First-principles data

amorphous InGaZnO4 of low density (5.53 g/cm³), O atom (bonded to 3 Ga; 2.50 Å from the defect) at an O vacancy holding one H (charge +1; as H on metal; the missing O was bonded to 3 Ga and 1 Zn; nearest metals Ga at 2.1 Å, Zn at 2.2 Å, Ga at 2.4 Å, Ga at 2.5 Å and Ga at 3.1 Å); r²SCAN (remark: not checked against measurements; a learned potential made the glass; the structure isn't a minimum in HSE06; without the cell's charged background, about 0.2 eV higher per unit of positive charge; with the core hole its sign may differ); initial-state ΔBE(O 1s) vs. the O mean in the defect-free film: 0.51 eV; initial-state O 1s core-level binding energy shift relative to the same atom in the defect-free structure: 0.35 eV
aqueous reaction H13FSi9 (SMILES F[Si]12[SiH2][SiH]3[SiH2][SiH]([SiH2][SiH]1[SiH2]3)[SiH2]2) + H2O → H15FOSi9 (SMILES O[Si]1(F)[SiH2][SiH]2[SiH2][SiH]([SiH3])[SiH2][SiH]1[SiH2]2), undissociated species, c = 1 mol/L, pure H2O as implicit solvent only; LC-ωPBE-D3(BJ)/SMD//B3LYP-D4 (remark: checked against only a few measurements); change in Gibbs energy on reaction at 25 °C: -62.4 kJ mol⁻¹
C6H6 adsorbed on Mo(111); optB88-vdW//rev-vdW-DF2 (remark: the same calculation in rev-vdW-DF2 missed its lab check on binding energies); adsorption Gibbs free energy ΔG_ads(T, p) at T = 200 °C and p = 10 Pa, harmonic approximation: -0.65 eV; adsorption Gibbs free energy ΔG_ads(T, p) at T = 300 °C and p = 10 Pa, harmonic approximation: -0.40 eV; adsorption Gibbs free energy ΔG_ads(T, p) at T = 400 °C and p = 10 Pa, harmonic approximation: -0.15 eV
wurtzite GaN with Zn on 6.25% of the cation sites and compensating vacancies on 2.08% of the N sites, zero stress, single Ga₄₅Zn₃N₄₇ SQS, monodomain state; r2SCAN+rVV10; clamped-ion contribution to the piezoelectric constant e33: -0.82 C m⁻²; internal-strain part of the piezoelectric stress constant e33: 1.64 C m⁻²; C33 (clamped-ion): 448 GPa
diamond cubic Si [Fd-3m], Zn on Si's site next to interstitial Cu, charge +1, spin 1, about C3v symmetry, nucleus: Si with 1 Zn at 2.27 Å and 3 Si at 2.33 Å, 4.11 Å from the atom with the most spin; r2SCAN on HSE06 geometries (remark: the ground state is unsure; probably depends on the cell's size); spin-up minus spin-down electron count in the atom's Voronoi cell: 0.013 electrons
(110)-oriented MgF₂ surface, reaction Mg* + F* + H2(g) → MgH* + HF(g) at a top Mg atom (originally bonded to 5 F), periodic surface cell, 1.58 nm² in area; ωB97M-V//r2SCAN+rVV10 (remark: not checked against measurements; a state may be metastable); ΔE of ligand uptake: 2.46 eV
antiphase boundary on (0 0 1) with displacement vector 1/2[1 0 0] in fluorite NiSi2; GGA-PBEsol (remark: not checked against measurements); antiphase boundary (APB) energy: 1.009 J/m^2
SiH(NMe2)3 adsorbed on hydroxylated hexagonal La2O3(0001), with 10.0 OH per nm², coverage 0.83 per nm², intact; HSE06-D3//r2SCAN+rVV10 (remark: not checked against measurements; one of several forms of this termination; the surface is metastable, as it has a lower form); adsorption energy (negative if bound): -1.21 eV
Al₂Cu [No. 140], F interstitial (Fᵢ), p(F₂) = 1 bar, compound formation neglected; r²SCAN (remark: not checked against measurements; beyond the dilute limit, so only a formal value); log10 of the equilibrium concentration of dissolved F in atoms per host atom at 100 °C: 37.9; log10 of the equilibrium concentration of dissolved F in atoms per host atom at 400 °C: 19.0; log10 of the equilibrium concentration of dissolved F in atoms per host atom at 800 °C: 10.3
unsupported (011) nanosheet comprising 3 cationic layers of m-HfO₂ (P21/c), before adsorption; r2SCAN+rVV10 (remark: not checked against measurements); average Bader charge per cation in cation layer 1 from the higher-E_vac surface: 2.59 e; average Bader charge per cation in cation layer 2 from the higher-E_vac surface: 2.61 e; average Bader charge per cation in cation layer 3 from the higher-E_vac surface: 2.56 e
zinc-blende GaAs [F-43m], O on As's site, charge 0, spin 1/2, about C3v symmetry, nucleus: O with 3 Ga at 2.01 Å, part of the defect, 3.03 Å from the atom with the most spin; PBEsol on HSE06 geometries (remark: this charge is never the stable one); isotropic part of the ¹⁷O hyperfine tensor: -149 MHz; electron–nuclear dipolar coupling constant T for ¹⁷O (A∥ = A_iso + 2T): -4.82 MHz; electric quadrupole interaction constant eQV_zz/h of O-17: 6.30 MHz; spin-up minus spin-down electron count in the atom's Voronoi cell: 0.082 electrons
gas-phase dissociative electron attachment e⁻ + 1-C4F8 → C2F5⁻ + C2F3, parent molecule: octafluoro-1-butene; PBE0-D3(BJ)//ωB97X-D3(BJ) (remark: not checked against measurements); E_th (thermochemical, 0 K): 2.74 eV
Ru [No. 194], Te replacing Ru at the peak of the γ-surface path for a 1/3[11̄00] displacement on (0001); RPBE on r2SCAN geometries (remark: not checked against measurements; the reference site may not be converged); E_seg at the site nearest the fault plane, negative for binding: -0.813 eV
wurtzite GaN [P63mc], Cu on Ga's site, charge +1, spin 3/2, about C3v symmetry, nucleus: Ga with 4 N at 1.93 to 1.98 Å, 3.2 Å from the atom with the most spin, mean of 3 alike; HSE (remark: the isotropic part lacks core polarization); A_iso(⁶⁹Ga): -21.1 MHz; b(⁶⁹Ga) (axial hf term, A∥ = a + 2b): 1.18 MHz
bare Cu(111), (cyclopentadienyl)tris(dimethylamido)hafnium adsorbed on a full inhibitor layer of butyl(dimethylamino)dimethylsilane (bound by SiMe2(nBu)(NMe2) → SiC8H20N* + ½ H2; 1.3 per nm²), 1.48 nm² cell; transition-state theory on r2SCAN+rVV10 (remark: not checked against measurements; with estimated vibrations); Arrhenius desorption activation energy of the intact molecule at 250 °C: 0.82 eV; log10 of the prefactor of molecular desorption in s⁻¹ at 250 °C: 19.1; decadic logarithm of the molecular desorption rate constant in s⁻¹ at 150 °C: 9.3; decadic logarithm of the molecular desorption rate constant in s⁻¹ at 250 °C: 11.2; decadic logarithm of the molecular desorption rate constant in s⁻¹ at 350 °C: 12.4
C + Sn system (two neutral atoms in free space), unrestricted formalism, lowest electronic state obtained; scalar-relativistic r2SCAN; N_α − N_β at R = 0.45 Å: 0.00; N_α − N_β at R = 0.5 Å: 0.00; N_α − N_β at R = 0.6 Å: 0.00; N_α − N_β at R = 0.7 Å: 0.00; N_α − N_β at R = 0.8 Å: 0.00; N_α − N_β at R = 0.9 Å: 0.00